r²SCAN+rVV10 predicts that the removal of one surface atom as GeCl(g) on Ge(100)-(2×1) with each dimer capped by two Cl, one per atom, plus 0.8 adsorbed O per nm² (1.28 nm² cell) (remark: not checked against measurements; a rebuilt layer, which a real surface needn't reach; an upper bound) has a removal energy (at the easiest site found, with any ligands taken from the surface) of 4.50 eV.